First-principles data

formula & space group & case & theory & remark & result \\
\hline
Ti2CN & I41/amd & vacancy-mediated Pt diffusion, ordered-alloy cell, substitutional defect at Ti as a complex with a Ti monovacancy & PBEsol on r2SCAN geometries & the same calculation in r2SCAN missed its lab check & activation energy of diffusion at a fixed vacancy concentration 3.43 eV \\
interstitial Ga near the interface of amorphous Al2O3 on amorphous InGa3Zn2O8 & - & 2.3 Å into the amorphous InGa3Zn2O8 from interface 1, bonded to 4 O at charge +3 & HSE06 & one site in one model; shallow levels aren't counted; includes a wider rearrangement of the stack & stable charge across the gap of amorphous InGa3Zn2O8 3 e \\